According to LDA, Hf3Zr2SSe9 [P3m1] has a calculated widest gap near the Fermi level of 0.262 eV and a calculated gap between filled and empty levels of 0.262 eV.
At the PBEsol level, nickel replacing gold (Ni_Au) (10-fold site) in MgAu5As [P4/mmm] (1-in-20 replacement) shows a density of states within about 0.4 eV of the Fermi level of 0.368 states/eV per atom.
According to MACE-MPA-0 (machine-learned potential), WCu5PtNi [I4mm] has a volume of 12.9 Å³/atom.
At the MACE-MPA-0 (machine-learned potential) level, Ti2Ni3Cu3 [R32] shows a bulk modulus of 160 GPa.
According to r²SCAN+rVV10, antimony replacing tellurium (Sb_Te) (4-fold site) in Ca2NiTe4O10Cl2 [P-1] (1-in-8 replacement) (remark: doubtful: the cell isn't fully relaxed) has a substitution energy of 0.11 eV.
According to LDA, a neutral selenium vacancy (V_Se) (site 3 of 3) in Ga4Se3S [P-6m2] (48-atom supercell, referenced to the pure elements) (remark: doubtful: it includes the strain energy of another functional's geometry) has a formation energy of 2.87 eV.
According to HSE06, a (100) slab of CuIn5 [I4/mcm] (10.4 Å thick film) (remark: doubtful: it includes the strain energy of another functional's geometry) has a surface energy of 0.52 J/m2.
According to r²SCAN, Au4Si [I-42m] has a formation energy of -0.02 eV/atom.
According to PBEsol, neutral platinum on the iron site (Pt_Fe) (site 2 of 3) in Fe3Co4Pt2Ni [P4mm] (simulation box of 40 atoms) has a density of states within about 0.4 eV of the Fermi level of 0.942 states/eV per atom, a spin polarisation near the Fermi level of -49.71 %, a net spin moment of the cell of 63.67 μB and a largest spin moment on one atom of 2.781 μB.
At the HISS level, phosphorus replacing arsenic (P_As) in Sb4AsTe7 [P-3m1] (1-in-4 replacement) shows a density of states within about 0.4 eV of the Fermi level of 0.334 states/eV per atom.
According to HSE06, L12 MnNi3 has a density of states within about 0.4 eV of the Fermi level of 0.367 states/eV per atom, a spin polarisation near the Fermi level of -39.71 % and a largest spin moment on one atom of 3.944 μB. As measured, MnNi3 (Pm-3m) has an ordered moment of 3.18 μB (for Mn, ordered alloy, average Mn moment).
At the r²SCAN level, MgZrN2 [I4_1/amd] shows a lattice constant a of 4.458 Å, a lattice constant c of 9.209 Å, a density of 5.211 g/cm³, a mean distance to the nearest neighbour of 2.217 Å and a shortest distance between two atoms of 2.212 Å.